Simulation summary

## TiSn₂Pb₃O₉ in Pm, No. 6, +1.6% biaxial strain in the (001) plane
PBEsol results
longest Pb bond length in the first coordination shell: 2.718 angstrom
lattice strain Δd/d_0 of the (001) planes: -1.289 %

## RuPbO₄ in Cmmm, No. 65, at 12 GPa
PBE results
longest Pb bond length in the first coordination shell: 2.163 angstrom
relative change in volume ΔV/V_0: -7.293 %

## PdZnPb8 in C222, +0.8% biaxial strain in the (010) plane
PBEsol results
longest Pb bond length in the first coordination shell: 3.002 angstrom
lattice strain Δd/d_0 of the (010) planes: -0.955 %

## Pd₂PbO₃ in Cmmm, No. 65, at 8 GPa
r²SCAN results
longest Pb bond length in the first coordination shell: 2.636 angstrom
relative change in volume ΔV/V_0: -8.802 %

## Pb₂ScKO₆ in Amm2, No. 38, at 4 GPa
r²SCAN results
longest Pb bond length in the first coordination shell: 2.211 angstrom
relative change in volume ΔV/V_0: -3.770 %

## PbMo₆Se₄S₄ in P1̄, No. 2, -0.5% biaxial strain in the (001) plane
PBE results
longest Pb bond length in the first coordination shell: 3.286 angstrom
lattice strain Δd/d_0 of the (001) planes: 0.428 %

## Pb₃Se₂Te in Immm, No. 71, -0.8% uniaxial strain along [010]
PBE results
longest Pb bond length in the first coordination shell: 3.263 angstrom
mean transverse strain ε_trans: 0.063 %

## PbTiO3 in Amm2, -0.75% biaxial strain in the (001) plane
PBE results
longest Pb bond length in the first coordination shell: 2.607 angstrom
lattice strain Δd/d_0 of the (001) planes: 0.554 %